DFT-r2SCAN gives Se on As's site in zinc-blende GaAs (F-43m) (charge +1, atom: As with 4 Ga at 2.43 to 2.47 Å, 4.0 Å from the defect) a Bader charge of As (ground state) of -0.66 e and a change in the Bader charge of As (from the perfect crystal) of 0.01 e. DFT-r2SCAN predicts that Re on Ga's site in CuAu-I ordered InGaAs2 (P-4m2) (In and Ga in alternate (001) planes (the real alloy is mostly random), charge 0, atom: As with 1 Re at 2.40 Å, 1 Ga at 2.51 Å and 2 In at 2.65 Å, 2.4 Å from the defect) has a Bader charge of As (ground state) of -0.58 e and a change in the Bader charge of As (from the perfect crystal) of 0.11 e.